Computed values

a single In adatom at a densely packed step edge of Ag(100) was studied in transition-state theory on r2SCAN+rVV10 (remark: this method missed its lab check on barriers), where its rate per path of hopping along the step's foot (25 °C) equals 2.8e+08 s⁻¹, its rate per path of hopping along the step's foot (100 °C) equals 1.7e+09 s⁻¹, its rate per path of hopping along the step's foot (250 °C) equals 1.3e+10 s⁻¹ and its rate per path of hopping along the step's foot (400 °C) equals 4e+10 s⁻¹.
Within transition-state theory on PBEsol with r2SCAN+rVV10's prefactor, an isolated Zn adatom at the A step of stepped Re(0001) (square microfacet) (remark: the same calculation in r2SCAN+rVV10 missed its lab check on barriers) is found to have a rate per path of hopping along the step's foot (25 °C) of 13000 s⁻¹, a rate per path of hopping along the step's foot (100 °C) of 710000 s⁻¹, a rate per path of hopping along the step's foot (250 °C) of 6.8e+07 s⁻¹ and a rate per path of hopping along the step's foot (400 °C) of 8.5e+08 s⁻¹.
Within transition-state theory on RPBE with r2SCAN+rVV10's prefactor, one adsorbed Al atom at an A-type step (square microfacet) of Al(111) with an alternating Al–Ag step edge (remark: the same calculation in r2SCAN+rVV10 missed its lab check on barriers; the adatom is metastable, as it's lower once it enters or rearranges the surface; the added element's arrangement is assumed) is found to have a rate per path of hopping along the step's foot (25 °C) of 4.4e+06 s⁻¹, a rate per path of hopping along the step's foot (100 °C) of 7.5e+07 s⁻¹, a rate per path of hopping along the step's foot (250 °C) of 1.9e+09 s⁻¹ and a rate per path of hopping along the step's foot (400 °C) of 1.2e+10 s⁻¹.
Within transition-state theory on r2SCAN+rVV10 with PBEsol's prefactor, a single Ti adatom at a triangular-microfacet step edge (B step) on the (111) face of Rh (remark: this method missed its lab check on barriers; the slab's magnetism may be an artefact; only a scale, as the barrier is under 3 kT) is found to have a rate per path of hopping along the step's foot (400 °C) of 9.7e+10 s⁻¹.